Compound	Symmetry	System	Functional	Mean distance to the nearest neighbour [Å]	Distance between the film's outermost nuclei [Å]	Shortest distance between two atoms [Å]
Zr6PdSe2	P-62m	(10-10) surface, 12.9 Å film	DFT (r2SCAN)	2.761	11.33	2.623